Calculated properties

We ran r²SCAN-D4//ωB97X-D3(BJ) on gaseous SiFBr (name: bromofluorosilylene) and found that its adiabatic ionisation potential (AIP) is 9.59 eV.
We ran ωB97M-V//ωB97X-D3(BJ) on gaseous PH2F (name: fluorophosphine) (remark: not checked against measurements) and found that its adiabatic ionisation potential (AIP) is 9.99 eV.
We ran CCSD(T)//ωB97X-D3(BJ) on gaseous GeF2I2 (name: difluorodiiodogermane) (remark: not checked against measurements) and found that its adiabatic ionisation potential (AIP) is 10.08 eV and its adiabatic electron affinity is 2.26 eV.
When gaseous SI2 (name: sulfur diiodide) is calculated with CCSD(T)//ωB97X-D3(BJ), the adiabatic ionisation potential (AIP) is 8.71 eV.
We ran r²SCAN-D4//ωB97X-D3(BJ) on gaseous VOBr2 (name: dibromooxovanadium) (remark: not checked against measurements) and found that its adiabatic ionisation potential (AIP) is 9.27 eV, its EA_vert is 2.37 eV, its adiabatic electron affinity is 2.68 eV and its VDE (anion) is 2.95 eV.
When gaseous CH2SH (name: sulfanylmethyl radical) is calculated with B2GP-PLYP-D3(BJ)//ωB97X-D3(BJ), the adiabatic ionisation potential (AIP) is 7.52 eV and the adiabatic electron affinity is 0.47 eV.
We ran ωB97M-V//ωB97X-D3(BJ) on gaseous MoCp2Cl (name: chlorobis(cyclopentadienyl)molybdenum) (remark: not checked against measurements; a ground state's spin is unsure) and found that its adiabatic ionisation potential (AIP) is 6.29 eV.
We ran ωB97M-V//ωB97X-D3(BJ) on gaseous GeMe2(CH2Ph) (name: (benzyl)dimethylgermanium) (remark: not checked against measurements) and found that its adiabatic ionisation potential (AIP) is 5.95 eV.
We ran B2GP-PLYP-D3(BJ)//ωB97X-D3(BJ) on gaseous FeCp(SiH3)(CO)2 (name: dicarbonyl(cyclopentadienyl)(silyl)iron) (remark: not checked against measurements; the double hybrid and the other functionals disagree; spin-contaminated) and found that its adiabatic ionisation potential (AIP) is 8.54 eV.
We ran CCSD(T)//ωB97X-D3(BJ) on gaseous GaHCl2 (name: dichlorohydridogallium) (remark: not checked against measurements) and found that its adiabatic ionisation potential (AIP) is 11.05 eV, its EA_vert is 0.13 eV, its adiabatic electron affinity is 1.24 eV and its VDE (anion) is 2.47 eV.
When gaseous (CH3)2NCH2CHCH3 is calculated with ωB97M-V//ωB97X-D3(BJ) (remark: not checked against measurements), the adiabatic ionization potential with rearrangement of the cation is 4.78 eV.
When gaseous TiCl2I (name: dichloroiodotitanium) is calculated with r²SCAN-D4//ωB97X-D3(BJ) (remark: not checked against measurements), the adiabatic ionisation potential (AIP) is 8.41 eV and the adiabatic electron affinity is 2.05 eV.
When gaseous BEt (name: ethylboron) is calculated with PBE0-D3(BJ)//ωB97X-D3(BJ) (remark: not checked against measurements), the adiabatic ionization potential with rearrangement of the cation is 8.15 eV.
We ran ωB97M-V//ωB97X-D3(BJ) on gaseous Cr(O)H(OiPr) (name: hydrido(isopropoxo)oxochromium) (remark: not checked against measurements) and found that its adiabatic ionisation potential (AIP) is 8.97 eV.
We ran ωB97M-V//ωB97X-D3(BJ) on gaseous AlMe(NMe2)2 (name: bis(dimethylamido)(methyl)aluminium) (remark: not checked against measurements) and found that its adiabatic ionisation potential (AIP) is 7.54 eV.
When gaseous ZnBrI (name: bromoiodozinc) is calculated with CCSD(T)//ωB97X-D3(BJ) (remark: not checked against measurements), the adiabatic ionisation potential (AIP) is 9.86 eV and the adiabatic electron affinity is 1.21 eV.
We ran r²SCAN-D4//ωB97X-D3(BJ) on gaseous CF2CFCF2 (name: pentafluoroallyl radical) and found that its adiabatic ionisation potential (AIP) is 7.78 eV.
When gaseous GeBr4 (name: germanium tetrabromide) is calculated with ωB97M-V//ωB97X-D3(BJ) (remark: not checked against measurements), the adiabatic ionisation potential (AIP) is 10.28 eV, the EA_vert is 1.27 eV, the adiabatic electron affinity is 2.26 eV and the VDE (anion) is 3.44 eV.
We ran r²SCAN-D4//ωB97X-D3(BJ) on gaseous CH2=CHCN (name: acrylonitrile) and found that its adiabatic ionisation potential (AIP) is 10.45 eV.
We ran PBE0-D3(BJ)//ωB97X-D3(BJ) on gaseous CoCl2(AsH3) (name: (arsine)dichlorocobalt) (remark: not checked against measurements; a ground state's spin is unsure) and found that its adiabatic ionisation potential (AIP) is 9.01 eV.
When gaseous Ir(CO)2 (name: dicarbonyliridium) is calculated with PBE0-D3(BJ)//ωB97X-D3(BJ) (remark: not checked against measurements; a ground state's spin is unsure; the ion may have a lower form), the adiabatic ionisation potential (AIP) is 8.45 eV.
When gaseous Mo(CO)4(N2) (name: tetracarbonyl(dinitrogen)molybdenum) is calculated with r²SCAN-D4//ωB97X-D3(BJ) (remark: not checked against measurements), the adiabatic ionisation potential (AIP) is 8.32 eV, the EA_vert is 1.74 eV, the adiabatic electron affinity is 2.01 eV and the VDE (anion) is 2.09 eV.
We ran B2GP-PLYP-D3(BJ)//ωB97X-D3(BJ) on gaseous MoCl5(NH2) (name: amidopentachloromolybdenum) (remark: not checked against measurements; spin-contaminated) and found that its adiabatic ionization potential with rearrangement of the cation is 9.27 eV, its adiabatic electron affinity is 3.95 eV and its VDE (anion) is 4.01 eV.
When gaseous SiH2I (name: iodosilyl radical) is calculated with CCSD(T)//ωB97X-D3(BJ), the adiabatic ionisation potential (AIP) is 7.61 eV.